Calculated properties

At the rev-vdW-DF2 level, a neutral Se vacancy (site 1 of 4) in Sb6S2Se4Te3 (space group P1) (30-atom cell) shows a calculated energy gap between occupied and unoccupied states of 0.140 eV.
At the DFT-LDA level, Ag2Ga2Se3Te (space group C2, no. 5) shows a calculated energy gap between occupied and unoccupied states of 0.099 eV.
At the DFT (PBEsol) level, a neutral missing As atom (VAs) (site 3 of 4) in InAl5P2As4 (space group Pm, no. 6) (24-atom cell) shows a calculated energy gap between occupied and unoccupied states of 0.000 eV.
At the r2SCAN0 level, a neutral missing vanadium atom (Va(V)) (4-fold site) in Gd2V2O7 (space group P-1, no. 2) (44-atom cell) (remark: not the ground state) shows a calculated energy gap between occupied and unoccupied states of 3.346 eV, a M_tot per cell of 59 Bohr magnetons and a largest local magnetic moment (spin contribution) of 6.949 Bohr magnetons.